Computed values

[r2SCAN] Sr2Mg6Sn3 in P31m, neutral Sn-on-Sr antisite, 33-atom cell, from the pure elements: defect formation enthalpy ΔHf = 2.79 eV
[PBEsol] LaAgGa6 in P4/mmm, neutral La vacancy, 32-atom cell, from the pure elements: defect formation enthalpy ΔHf = 3.77 eV